GGA-PBEsol gives Ga$_{3}$AlIn$_{2}$N$_{2}$As$_{4}$ (space group P1, triclinic) a density of 5.572 g/cm³, a mean distance to the nearest neighbour of 2.163 Å, a lattice constant a of 6.566 Å, a lattice constant b of 6.566 Å, a lattice constant c of 6.640 Å and a mean distance from Al to its nearest neighbour of 1.872 Å.